DFT results

CoFe2Ni in R3m; LDA (VWN); magnetic moment 1.79 μB/atom